AuCa<sub>3</sub> (Pnma, no. 62), (100) surface, 11.7 Å thick | r²SCAN | work function φ: 2.82 eV